Simulation summary

WC predicts that WSi3O8 [Immm] (remark: doubtful: it includes the strain energy of another functional's geometry) has a SiO2–WO2 mixing energy (P42/mnm endmembers as reference) of 185.3 meV/atom.